{"formula": "langasite-type Sr₃Fe₃Si₂NbO₁₄", "case": "parallel spin configuration", "xc": "DFT (PBEsol)", "average volume per atom [Å^3/atom]": 13.2}
{"formula": "C14H8AuP6O2", "sg": "P-1", "case": "at 3 GPa", "xc": "rVV10", "average volume per atom [Å^3/atom]": 11.4}
{"formula": "FePd2Cu", "sg": "I4/mmm", "case": "spins parallel", "xc": "r2SCAN meta-GGA", "average volume per atom [Å^3/atom]": 13.5}
{"formula": "LuPt2Al2", "sg": "P4/nmm", "case": "+1% uniaxial strain along [110]", "xc": "r2SCAN meta-GGA", "average volume per atom [Å^3/atom]": 17.8}
{"formula": "cubic MnAu₂Sn", "sg": "Fm-3m", "case": "+0.75% strain applied along the [111] axis", "xc": "MACE-MPA-0 (machine-learned potential)", "average volume per atom [Å^3/atom]": 18.9}
{"formula": "orthorhombic Hf₂RuPt", "sg": "Pmmm", "xc": "DFT (PBEsol)", "remark": "doubtful: it relaxed to a cell whose proportions differ from the given one's by over 8%", "average volume per atom [Å^3/atom]": 17.1}
{"formula": "rhombohedral GaAl₆N₄As₃", "sg": "R3m", "xc": "r2SCAN meta-GGA", "average volume per atom [Å^3/atom]": 15.2}
{"formula": "Ta4V5", "sg": "P-3m1", "xc": "r2SCAN meta-GGA", "average volume per atom [Å^3/atom]": 15.4}